Calculated properties

AgCuAsO3 [Pc]; evGW@r²SCAN; calculated band gap Eg 2.22 eV
Hf2PbSrO6 [Pmma], Pmma ordering, 33% unlike pairs; hybrid DFT (HSE06); calculated band gap Eg 4.68 eV
Mg3TaAu4 [P4/mmm], on the lattice of Mg3HfAu4; DFT (r2SCAN); calculated band gap Eg 0.00 eV
Co4Fe3Ge [P4/mmm]; LDA (VWN); calculated band gap Eg 0.00 eV